When Ge6AsTe6Br3 (space group R3m, rhombohedral) (carriers: electrons) is calculated with DFT-HSE06, the least vertical distance from the electrons' band to the next, near its edge, in HSE06, up to 5 eV is 0.02 eV.
We ran DFT-HSE06 on GdLuO3 (space group Pnma) and found that its computed band gap is 6.08 eV.
When LaYIrO5 (space group Cm, monoclinic) is calculated with DFT-r2SCAN, the net magnetic moment is 0.00 μB/atom.
When Ca2FeO4 (space group Cmce, orthorhombic) is calculated with DFT-r2SCAN (remark: the magnetic order is undecided), the largest atomic moment is 3.03 μB, the magnetisation is 0.53 T, the size of the spin polarisation at Fermi level is 32 % and the lead of parallel spins over the best other order is 1 meV per magnetic atom.
We ran PBEsol+DMFT at 600 K with a fixed double counting, paramagnetic on Ca3La12Ni5N15 (space group P2, monoclinic) (double counting: fixed, bands: pbesol, kelvin: 600) and found that its paramagnet's gap by DMFT is 0.0 eV, its mass enhancement by DMFT is 2.75, its electronic heat capacity coefficient γ by DMFT, per formula unit is 164.2 mJ/(mol K²), its paramagnet's largest lasting local moment along one axis by DMFT is 0.65 μB and its largest instantaneous local moment along one axis by DMFT is 1.12 μB.
We ran r²SCAN+rVV10 on Cs2TlCoICl5 (space group I4/mmm, tetragonal) and found that its density is 4.47 g/cm³ and its cohesive energy is 3.16 eV/atom.
We ran DFT-r2SCAN on Ti2VAl (space group Fm-3m, cubic) (non-spin-polarized) and found that its bulk modulus is 137 GPa.
We ran DFT-r2SCAN on RbBa5Nb2Te10 (space group I422) and found that its shear modulus is 13 GPa and its Young's modulus is 34 GPa.